Within GAM, Al at the Zn position (site 2 of 3) in monoclinic CaMg2Zn9 intermetallic (C2/m) (on 1 of 27 sublattice sites) is found to have a density of states N(E) averaged over approximately EF ± 0.4 eV of 0.279 states/eV per atom.

Cu substituting for Sn in α-Sn (Fd-3m) (1 in 32) was studied in DFT-PBEsol, where its density of states N(E) averaged over approximately EF ± 0.4 eV equals 0.290 states/eV per atom.

Ca2Pd2Sn3Ge (Cm) was studied in DFT-PBEsol, where its density of states N(E) averaged over approximately EF ± 0.4 eV equals 0.361 states/eV per atom and its mixing energy relative to CaPdSn2 and CaPdGe2 in the Cmcm structure equals 10.72 meV per atom.

Within DFT-r2SCAN, a neutral Co-on-Al antisite defect (11-fold site) in hexagonal Sc3Co2Al4 intermetallic (P-6) (27-site supercell) is found to have a density of states N(E) averaged over approximately EF ± 0.4 eV of 0.628 states/eV per atom, a spin polarization P close to the Fermi level of -12.63 %, a net magnetic moment of the simulation cell (spin only) of 2.689 Bohr magnetons and a highest spin magnetic moment among all atomic sites of 1.287 Bohr magnetons.

Within DFT-HSE06, hexagonal VCrIr6 intermetallic (P-6m2) is found to have a density of states N(E) averaged over approximately EF ± 0.4 eV of 0.460 states/eV per atom.

cubic ordered Ba0.875Ca0.125 (Fm-3m) was studied in vdW-DF2, where its density of states N(E) averaged over approximately EF ± 0.4 eV equals 1.759 states/eV per atom.

Zr at the Ti position in trigonal titanium tantalum germanide TiTaGe (P31m) (on 1 of 9 sublattice sites) was studied in AM05, where its density of states N(E) averaged over approximately EF ± 0.4 eV equals 0.765 states/eV per atom.

Within DFT-PBEsol, Nb at the Ti position in orthorhombic titanium ruthenium silicide TiRuSi (Pnma) (on 1 of 8 sublattice sites) is found to have a density of states N(E) averaged over approximately EF ± 0.4 eV of 0.606 states/eV per atom.

Y2Cu2GeSn (P3m1) was studied in DFT-PBEsol (remark: doubtful), where its density of states N(E) averaged over approximately EF ± 0.4 eV equals 0.208 states/eV per atom.

Within rMS-RPBEl, tetragonal magnesium lanthanum nitride MgLa2N2 (I4/mmm) is found to have a density of states N(E) averaged over approximately EF ± 0.4 eV of 0.353 states/eV per atom.

Within r2SCAN-L, In2Al2P3Sb (R3m) is found to have a density of states N(E) averaged over approximately EF ± 0.4 eV of 0.068 states/eV per atom.

Li substituting for Mg (next to 8 Mg and 6 Zn) in Mg4Zn3 (R-3) (1 in 16) was studied in r2SCAN+rVV10+SOC, where its density of states N(E) averaged over approximately EF ± 0.4 eV equals 0.277 states/eV per atom.

A neutral S vacancy (site 5 of 9) in trigonal ordered Hf0.8Zr0.2S1.8Te0.2 (P3m1) (45-site supercell) was studied in HSE12, where its density of states N(E) averaged over approximately EF ± 0.4 eV equals 0.219 states/eV per atom.

Within DFT-r2SCAN, CoCu4Al2 (R-3m) is found to have a density of states N(E) averaged over approximately EF ± 0.4 eV of 0.390 states/eV per atom, a spin polarization P close to the Fermi level of -23.86 % and a highest spin magnetic moment among all atomic sites of 1.354 Bohr magnetons.

monoclinic CoPt3Ni3 intermetallic (Cm) was studied in DFT-r2SCAN, where its density of states N(E) averaged over approximately EF ± 0.4 eV equals 0.959 states/eV per atom, its spin polarization P close to the Fermi level equals -61.67 % and its highest spin magnetic moment among all atomic sites equals 2.114 Bohr magnetons.

Within r2SCAN+SOC, a neutral H interstitial in Y6BiP2Te3 (P-1) (36-atom cell) is found to have a density of states N(E) averaged over approximately EF ± 0.4 eV of 0.299 states/eV per atom.